Computed values

compound, space group, functional, remark, bulk modulus B [GPa]
Ga4Se3S, C2/m, rVV10, -, 32
tetragonal Tl2SeBr6, I4/m, PBEsol, -, 19
tetragonal YMn2Ga4 intermetallic, I4/mmm, PBEsol, -, 103
tetragonal calcium magnesium fluoride CaMgF4, I41md, PBE0, -, 78
Fe2Co3PtNi2, Cmmm, r2SCAN, -, 205
tetragonal Mg3RhCu2 intermetallic, P4/mmm, PET-OMAD-S (machine-learned potential), -, 83
Sn3P2Se6, P-3, PET-OMAD-S (machine-learned potential), -, 37
tetragonal VAu8 intermetallic, I4/mmm, MACE-MPA-0 (machine-learned potential), not the ground state, 131
Ni7Cu2, P-31m, SevenNet-l3i5 (machine-learned potential), -, 194
monoclinic Ba6Ni2S3O5, C2, PET-OMat-S (machine-learned potential), -, 45
SrAs2SeS3, P1, PBEsol, -, 20
trigonal ordered CsRbK0.5Na0.5As, P3m1, PET-OMat-S (machine-learned potential), -, 11
rhombohedral Mg3VRh4 intermetallic, R-3m, PET-OMat-S (machine-learned potential), -, 139
tetragonal SrPt3Ga4 intermetallic, P4/mmm, PET-OMat-S (machine-learned potential), -, 92
rhombohedral indium bismuth telluride InBiTe2, R-3m, PET-OMat-S (machine-learned potential), -, 25
trigonal strontium lanthanum copper antimonide SrLaCu2Sb2, P-3m1, MACE-MPA-0 (machine-learned potential), -, 52